Compound, Symmetry, System, Theory, Average distance from Ag to its 4 nearest neighbors [angstrom]
Sr2Y2CuAgSeSTe4, Amm2, 1 + 1 superlattice, r²SCAN, 2.677